First-principles data

## TaN in P-6m2, He trapped at a vacancy of Ta
r2SCAN+rVV10 on rescaled r2SCAN geometries results
remark: not checked against measurements
log₁₀ c_v for 50% He trapping at 100 °C (c_v in vacancies per host atom): -57.0
log₁₀ c_v for 50% He trapping at 400 °C (c_v in vacancies per host atom): -31.9
log₁₀ c_v for 50% He trapping at 800 °C (c_v in vacancies per host atom): -20.4

## nickel monosilicide in #62, one He atom captured by the Si monovacancy
RPBE on rescaled r2SCAN geometries results
remark: not checked against measurements
log₁₀ c_v for 50% He trapping at 100 °C (c_v in vacancies per host atom): -32.0
log₁₀ c_v for 50% He trapping at 400 °C (c_v in vacancies per host atom): -18.1
log₁₀ c_v for 50% He trapping at 800 °C (c_v in vacancies per host atom): -11.7

## titanium(III) nitride in #225, one He atom captured by the Ti monovacancy
DFT (r2SCAN) results
remark: not checked against measurements
log₁₀ c_v for 50% He trapping at 100 °C (c_v in vacancies per host atom): -53.9
log₁₀ c_v for 50% He trapping at 400 °C (c_v in vacancies per host atom): -30.0
log₁₀ c_v for 50% He trapping at 800 °C (c_v in vacancies per host atom): -18.9

## ruthenium monoaluminide in #221, one He atom captured by the Ru monovacancy
RPBE on rescaled r2SCAN geometries results
remark: not checked against measurements
log₁₀ c_v for 50% He trapping at 100 °C (c_v in vacancies per host atom): -42.2
log₁₀ c_v for 50% He trapping at 400 °C (c_v in vacancies per host atom): -23.4
log₁₀ c_v for 50% He trapping at 800 °C (c_v in vacancies per host atom): -14.6

## Rh in Fm-3m, He trapped at a vacancy
RPBE on rescaled r2SCAN geometries results
remark: not checked against measurements
log₁₀ c_v for 50% He trapping at 100 °C (c_v in vacancies per host atom): -46.4
log₁₀ c_v for 50% He trapping at 400 °C (c_v in vacancies per host atom): -25.4
log₁₀ c_v for 50% He trapping at 800 °C (c_v in vacancies per host atom): -15.6

## titanium disilicide in #70, one He atom captured by the Ti monovacancy
PBEsol on rescaled r2SCAN geometries results
remark: not checked against measurements
log₁₀ c_v for 50% He trapping at 100 °C (c_v in vacancies per host atom): -36.8
log₁₀ c_v for 50% He trapping at 400 °C (c_v in vacancies per host atom): -20.3
log₁₀ c_v for 50% He trapping at 800 °C (c_v in vacancies per host atom): -12.6

## copper dialuminide in #140, one He atom captured by the Al monovacancy
DFT (r2SCAN) results
remark: not checked against measurements
log₁₀ c_v for 50% He trapping at 100 °C (c_v in vacancies per host atom): -19.3
log₁₀ c_v for 50% He trapping at 400 °C (c_v in vacancies per host atom): -10.9
log₁₀ c_v for 50% He trapping at 800 °C (c_v in vacancies per host atom): -7.1